Simulation summary

r2SCAN+rVV10 on rev-vdW-DF2 geometries gives an ordered monolayer of the phosphonic acid C12H27O3P (R-PO(OH)2 → RPO3H* + H*, R = dodecyl, H* on a surface anion) on bare tetragonal SrTiO3(001), SrO-ended (2.2 molecules/nm², 2 per cell) (remark: this kind of calculation missed its lab check; such changes were mostly too negative; protons moved, so the layer isn't quite the equation's product; includes a rearrangement of the surface) a vacuum level shift ΔE_vac on coating, excluding band bending of 2.06 eV. rev-vdW-DF2 predicts that an ordered monolayer of the carboxylic acid C5H10O2 (R-COOH → RCOO* + ½ H2, R = butyl) on bare Rh(111) (5.36 molecules per nm², 1 per cell) (remark: this kind of calculation missed its lab check; such changes were mostly too negative) has a coating-induced work function change of -1.75 eV. rev-vdW-DF2 gives an ordered monolayer of the carboxylic acid C13H23F3O2 (R-COOH → RCOO* + ½ H2, R = 12,12,12-trifluorododecyl) on pristine Al(111) (4.15 molecules/nm², 2 per cell) (remark: this kind of calculation missed its lab check; such changes were mostly too negative; a thicker slab binds a little more weakly) a coating-induced work function change of -0.27 eV. r2SCAN+rVV10 on rev-vdW-DF2 geometries gives an ordered monolayer of the amine C10H6F17N (R-NH2 → RNH2*, R = 1H,1H,2H,2H-perfluorodecyl) on bare Ta(110) (2.61 molecules per nm², 1 per cell) (remark: this kind of calculation missed its lab check; such changes were mostly too negative) a coating-induced work function change of -1.54 eV.